First-principles data

According to anisotropic Eliashberg theory in PBEsol, In3 Rh2 Ti3 [P-62m, no. 189] has an anisotropic Eliashberg Tc of 0.0 K.

According to anisotropic Eliashberg theory in PBEsol, S2 Se4 Ti3 [P-3m1, no. 164] has an anisotropic Eliashberg Tc of 0.6 K.